DFT results

Compound; Case; Functional; Remark; ⁶⁹Ga isotropic hyperfine coupling [MHz]; ⁶⁹Ga anisotropic hyperfine parameter b (A∥ = a + 2b) [MHz]
GaN; zinc–calcium complex (Zn_Ga–Ca_Ga), charge -1, spin 1/2, about Cs symmetry, nucleus: Ga with 4 N at 1.91 to 1.96 Å, 3.42 Å from the atom with the most spin, mean of 2 alike; HSE06; the isotropic part lacks core polarization; -6.80; 0.42